SiO2 on biaxially strained Si0.75Ge0.25(110) (in-plane lattice constant of Si), Si dangling bond (backed by three Si, a centre of the Pb family) with added OH near the interface, at a depth of 0.8 Å in the Si0.75Ge0.25 from interface 2 / r2SCAN (remark: one site in one model; the site was built around H, so may be tight; a lower structure may be missing; not checked against measurements) / BE relative to a free OH radical (positive = bound), charge state 0 initial and final 4.39 eV / energy released on binding a free OH radical, E_F at the VBM of Si0.75Ge0.25 4.39 eV / ΔE_b (positive if bound) vs. free •OH, E_F = (E_VBM + E_CBM)/2 of Si0.75Ge0.25 4.39 eV / E_bind (> 0 for bound) with respect to free OH•, E_F at CBM(Si0.75Ge0.25) 4.39 eV